DFT results

| crystal | case | functional | remark | minimum segregation energy over all sites, relative to a substitutional site in bulk CuAl2 (negative if bound) [eV] |
|---|---|---|---|---|
| W_Al substitution at the CSL Σ5 (310)[001] symmetric tilt boundary in θ CuAl2 | one impurity atom per 0.91 nm² | RPBE | not checked against measurements | -0.50 |